Calculated properties

- InGa₂SbBi₂ in No. 156, Si atom occupying a Ga lattice site (Si_{Ga}) (next to 4 Bi), 1 out of 8: DFT-PBEsol substitution energy E_sub 0.93 eV
- Zr3GeO8 in I-42m, Lu substituting for Zr (4-fold site), 1 in 6: PET-OMat-S (machine-learned potential) substitution energy E_sub 1.73 eV
- Nb₄Se₇Te in No. 156, Ta atom occupying a Nb lattice site (Ta_{Nb}) (site 4 of 4), 1 out of 12: DFT-PBE (remark: doubtful: it includes the strain energy of another functional's geometry) substitution energy E_sub 0.08 eV
- thenardite (Na2SO4) in Fddd, N substituting for O, 1 in 16: PW91 (remark: doubtful: it includes the strain energy of another functional's geometry) substitution energy E_sub 5.02 eV
- cubic ReO₃ in No. 221, N atom occupying an O lattice site (N_{O}), 1 out of 24: DFT-r2SCAN substitution energy E_sub 2.87 eV
- orthorhombic tridymite (SiO2) in C2221, Al substituting for Si, 1 in 12: DFT-r2SCAN (remark: doubtful: it includes the strain energy of another functional's geometry) substitution energy E_sub 2.75 eV
- Ti₂PtPdSi₂ in No. 31, Ga atom occupying a Si lattice site (Ga_{Si}) (next to 1 Pd, 3 Pt and 5 Ti), 1 out of 8: PET-OMat-S+D3(BJ) (machine-learned potential) substitution energy E_sub 0.89 eV
- Sn2GeSi3N8 in Imm2, Ga substituting for Si (4-fold site), 1 in 6: PET-OMat-S (machine-learned potential) substitution energy E_sub 1.57 eV
- Cd₂GeSiO₆ in No. 146, Ga atom occupying a Si lattice site (Ga_{Si}), 1 out of 4: WC (remark: doubtful: it includes the strain energy of another functional's geometry) substitution energy E_sub 4.35 eV
- ThReB₄ in No. 65, Fe atom occupying a Re lattice site (Fe_{Re}), 1 out of 4: SevenNet-0 (machine-learned potential) substitution energy E_sub 0.19 eV
- MgCd₂ZnS₂O₂ in No. 38, P atom occupying a S lattice site (P_{S}) (next to 2 Zn), 1 out of 8: DFT (LDA) (remark: doubtful: it includes the strain energy of another functional's geometry) substitution energy E_sub 2.88 eV
- Mo2SSe3 in Pmn21, As substituting for Se (site 1 of 3), 1 in 12: PET-OMat-S+D3(BJ) (machine-learned potential) substitution energy E_sub 1.15 eV